reactant complex of the gas-phase ligand exchange Hf(N(CH3)2)3Cp + Zn(C2H5)2 → Hf(N(CH3)2)2(C2H5)Cp + Zn(N(CH3)2)(C2H5), singlet state / ωB97X-D3(BJ) / Hf–N distance (bond broken in the reaction) 2.09 angstrom / Mayer bond order for the hafnium–nitrogen bond that undergoes cleavage in the reaction 0.83 / Zn–C distance (bond broken in the reaction) 2.01 angstrom / Mayer bond order for the zinc–carbon bond that undergoes cleavage in the reaction 0.97 / Hf-C internuclear distance for the bond formed in going from reactants to products 3.78 angstrom / MBO of the Hf–C bond that forms in the reaction 0.02